ScRhIn5 (P4/mmm) by HISS -> density of states within about 0.4 eV of the Fermi level 0.264 states/eV per atom
AuPt₃Sb₈ (#148), Sn_Sb (next to 1 Au, 2 Pt and 1 Sb), 1 in 16 by r²SCAN -> density of states within about 0.4 eV of the Fermi level 0.239 states/eV per atom
SrPdNiZn (R3m) by r²SCAN -> density of states within about 0.4 eV of the Fermi level 0.489 states/eV per atom
ZnTi₄GeC₂ (#187) by GGA-PBEsol -> density of states within about 0.4 eV of the Fermi level 0.521 states/eV per atom
La3Cu4Zn7 (C2/m), neutral La vacancy (site 1 of 2), 28-atom cell by SG4 -> density of states within about 0.4 eV of the Fermi level 0.541 states/eV per atom
AlIn₂Zr (#139), neutral Zr_In, 36-atom cell by HSE -> density of states within about 0.4 eV of the Fermi level 0.304 states/eV per atom
molybdenum mononitride (MoN) (#194), O_N, 6.25% O by MS2 -> density of states within about 0.4 eV of the Fermi level 0.435 states/eV per atom
Ni3AuC (Pm-3m), neutral Ni-on-C antisite, 35-atom cell by GGA-PBEsol -> density of states within about 0.4 eV of the Fermi level 0.811 states/eV per atom, net spin moment of the cell 0.000 μB, largest spin moment on one atom 0.000 μB
In₂Pd₉La (#123), neutral V_Pd (site 1 of 4), 24-atom cell by SG4 -> density of states within about 0.4 eV of the Fermi level 0.693 states/eV per atom
SnIn₁₅La₈Ca₄Sr₄ (#160) by GGA-PBEsol -> density of states within about 0.4 eV of the Fermi level 0.691 states/eV per atom
IrIn8O8 (I4/mmm) by r²SCAN -> density of states within about 0.4 eV of the Fermi level 0.263 states/eV per atom, spin polarisation near the Fermi level -25.97 %, largest spin moment on one atom 0.047 μB
RuHf₂Si₂ (#127), neutral Siᵢ, 30-atom cell by r²SCAN -> density of states within about 0.4 eV of the Fermi level 0.359 states/eV per atom